First-principles data

(CH3F)2(Cl2) (P21/c) by HSE06 -> calculated least direct gap 4.58 eV